Compound, Symmetry, Case, Method, Total magnetic moment of the cell with one extra B atom relative to the pristine cell [μ_B]
rhombohedral C1 Hf4 N3, R-3m, B interstitial defect, r2SCAN meta-GGA, 0.00